Calculated properties

Task: estimate the r²SCAN result for the MgAgAs-type ErAuSn (110) surface (ErAuSn-terminated, with ErAuSn beneath).
Answer: WF 3.96 eV

Q: What does r²SCAN+rVV10 give for ordered Cd$_{0.5}$Zn$_{0.5}$Te [P$\bar{4}$m2, No. 115]?
A: The heat of formation is -0.51 eV per atom.

Q: What does r²SCAN+rVV10 with HSE06 band edges give for Mg on In's site in chalcopyrite AgInSe2 [I-42d] (in the growth that favours it most)?
A: The formation energy (charge +1, Fermi level at VBM) is 1.59 eV, the formation energy (charge 0, Fermi level at VBM) is 0.92 eV and the formation energy (charge -1, Fermi level at VBM) is 0.97 eV.

Task: estimate the r²SCAN+rVV10 result for a neutral vacant selenium site (Va$_{\mathrm{Se}}$) in wurtzite MgSe (Se-rich).
Answer: unrelaxed defect formation energy 4.91 eV and change in net magnetic moment 0.0 μB

Q: What does r²SCAN give for the CaZnO$_2$ (010) surface [Pna2$_1$, No. 33] (O-terminated, with CaZn, O, O and CaZnO beneath, from the bulk band edges)?
A: The ionization potential is 4.93 eV.

Task: estimate the r²SCAN+rVV10 result for In and Sn on each other's sites in ZnIn2SnAs4 [I-42m] (charge: 0).
Answer: formation energy of a pair of neighbouring anti-site defects 0.13 eV

Q: What does HSE give for the (100) surface of ZnAlON [Pca21] (ending in ZnAlON over ZnAlON, from the bulk band edges)?
A: The electron affinity is 3.10 eV.

Task: estimate the r²SCAN result for the Sc$_7$P$_3$ (0001) surface [P6$_3$mc, No. 186] (terminated by 3 Sc, with Sc beneath and, on the other side, terminated by 3 P, with 3 Sc beneath).
Answer: average surface energy of the two slab faces 1.33 J m-2 and average of the principal surface stresses (mean of both faces, tension positive) -0.4 N/m